Calculated properties

Formula	Symmetry	Functional	Electronic DOS at the Fermi energy [per eV per atom]
SrAu4Zn	C2/m	r²SCAN	0.32
intermetallic TaNiIrPt	I-4m2, No. 119	r²SCAN	0.64
Mg8Pd2Au	Immm	r²SCAN	0.33
intermetallic NbRhPt4	C2/m, No. 12	r²SCAN	0.85
CaAgZn3	I4mm	r²SCAN	0.49
As3La4Te	Pmmm, No. 47	r²SCAN+rVV10	0.28
C2Ge2Sc3Zr	P3m1, No. 156	r²SCAN	0.21
Cu3Si	Imm2	r²SCAN	0.24
Au8In2Al	C2/m	r²SCAN	0.29
intermetallic LaMg2InGa	I4mm, No. 107	r²SCAN	0.31
Sr4ZnSi3	Pmm2	r²SCAN	0.34
Fe2CoGe (iron cobalt germanide)	P4/mmm, No. 123	r²SCAN	0.62